## gaseous AuMe(PMe3), name: methyl(trimethylphosphine)gold
ωB97M-V//ωB97X-D3(BJ) results
cation energy change on optimisation from the neutral molecule's geometry: -0.33 eV

## gaseous CF3COMe, name: 1,1,1-trifluoroacetone
ωB97M-V//ωB97X-D3(BJ) results
cation energy change on optimisation from the neutral molecule's geometry: -0.35 eV

## gaseous B(vinyl)3, name: trivinylborane
ωB97M-V//ωB97X-D3(BJ) results
cation energy change on optimisation from the neutral molecule's geometry: -0.76 eV
energy of the optimised anion relative to the vertically formed anion: -0.08 eV

## gaseous Ni(OMe)2, name: dimethoxonickel
ωB97M-V//ωB97X-D3(BJ) results
remark: a ground state's spin is unsure; spin-contaminated
cation energy change on optimisation from the neutral molecule's geometry: -0.21 eV

## gaseous ZrBr2, name: zirconium dibromide
ωB97M-V//ωB97X-D3(BJ) results
remark: not a one-electron transition, so may not be a spectrum's first strong band
cation energy change on optimisation from the neutral molecule's geometry: -0.26 eV

## gaseous HfCl4(C2H4), name: tetrachloro(ethylene)hafnium
ωB97M-V//ωB97X-D3(BJ) results
remark: DFT may falsely share the charge between the ion's pieces
energy change of the cation on relaxation from the neutral geometry (cation consists of weakly bound fragments): -1.03 eV

## gaseous SnH3Me, name: trihydrido(methyl)tin
ωB97M-V//ωB97X-D3(BJ) results
cation energy change on optimisation from the neutral molecule's geometry: -1.11 eV

## gaseous Rh(CO)(CNMe), name: carbonyl(methyl isocyanide)rhodium
ωB97M-V//ωB97X-D3(BJ) results
remark: a ground state's spin is unsure
cation energy change on optimisation from the neutral molecule's geometry: -0.10 eV

## gaseous InCl(OMe), name: chloro(methoxo)indium
ωB97M-V//ωB97X-D3(BJ) results
cation energy change on optimisation from the neutral molecule's geometry: -0.99 eV
energy of the optimised anion relative to the vertically formed anion: -0.60 eV

## gaseous MoFCl, name: chlorofluoromolybdenum
ωB97M-V//ωB97X-D3(BJ) results
cation energy change on optimisation from the neutral molecule's geometry: -0.17 eV
energy of the optimised anion relative to the vertically formed anion: -0.72 eV

## gaseous TaCl3Br2, name: dibromotrichlorotantalum
ωB97M-V//ωB97X-D3(BJ) results
cation energy change on optimisation from the neutral molecule's geometry (cation isomerises): -1.25 eV
energy of the optimised anion relative to the vertically formed anion: -0.30 eV

## gaseous ReH3, name: rhenium trihydride
ωB97M-V//ωB97X-D3(BJ) results
remark: a ground state's spin is unsure
cation energy change on optimisation from the neutral molecule's geometry: -1.36 eV